First-principles data

## alpha-Al₂O₃ in R3̄c, No. 167, substitutional Pt on the Al site (Pt_Al), M_tot = 1 μ_B at q = -2, M_tot = 0 μ_B at q = -3
DD-r²SCAN results
remark: one charge is never the lowest (negative U)
(2−/3−) charge transition level above the VBM: 7.35 eV
(2−/3−) charge transition level below the CBM: 2.80 eV